DFT results

[r2SCAN molecular dynamics] silicon carbide (SiC) (space group P6_3mc, hexagonal), recoiling C atom, 4H, [0.45 0.55 -1 0.12] PKA from one of the symmetry-inequivalent sites, CN = 4 (Si), 192-atom box, 0 K, 26° off a NN direction, impact parameter b = 0.8 Å for C at 3.0 Å downrange (remark: not checked against measurements; may depend on what counts as a vacant site): TDE for Frenkel pair production (PKA or any other atom) = 49.1 eV
[r2SCAN molecular dynamics] aluminum oxide (Al2O3), recoiling Al atom, α-Al2O3 structure type, 6 coordinating O atoms, supercell of 190 atoms at 0 K, momentum imparted along [0.22 -0.47 0.25 1], 41° from the vector to a coordinating atom, Al atom 2.6 Å ahead lying 0.7 Å off the recoil line (remark: this method missed its lab check in oxides; not every stronger kick left damage): displacement threshold T_d for residual damage of any type = 37.4 eV
[r2SCAN molecular dynamics] gallium antimonide (GaSb) (space group F-43m, cubic), recoiling Ga atom, 4 Sb nearest neighbours, 144-atom supercell at 0 K, initial velocity ~3° from [100] and 53° from the vector to one of those neighbours, aimed to miss the Sb atom 4.7 Å ahead by 2.0 Å (remark: not checked against measurements): displacement threshold T_d for residual damage of any type = 12.5 eV, TDE for Frenkel pair production (PKA or any other atom) = 13.7 eV